DFT results

unsupported 6-cation-layer Hf₀.₅Zr₀.₅O₂ (001) slab cleaved from the monoclinic P21/c phase, Hf and Zr in alternate planes, 2×1 cell, bare, doped with 1 N for O and 1 F for O per 53 Å² cell, dopants in the outermost cation layer at the face with the lower vacuum level before doping | r²SCAN+rVV10 (remark: not checked against measurements; the k-mesh can miss a band edge) | ionisation energy at the face with the higher vacuum level before doping: 7.94 eV | ionisation energy at the face with the lower vacuum level before doping: 7.34 eV | electron affinity at the face with the higher pre-doping vacuum level: 3.73 eV | electron affinity at the face with the lower pre-doping vacuum level: 3.12 eV | theoretical E_gap (counting any surface states): 4.21 eV
unsupported 6-cation-layer ZrO₂ (101) slab cleaved from the tetragonal P42/nmc phase, 2 adsorbed H₂O per face per 45 Å² surface unit cell, indices based on a 3.6 × 3.6 × 5.2 Å unit cell | r²SCAN+rVV10 (remark: the same calculation in HSE06 missed its lab check; sensitive to the arrangement of H; the k-mesh can miss a band edge) | ionization energy from the bulk VBM averaged over both surfaces: 6.98 eV